Computed values

- HBr adsorbed on α-cristobalite SiO2(101) with 4.9 single silanols per nm², coverage 0.61 per nm², intact: rev-vdW-DF2//r2SCAN+rVV10 (remark: the same calculation in r2SCAN+rVV10 missed its lab check) adsorption energy (negative if bound) -0.36 eV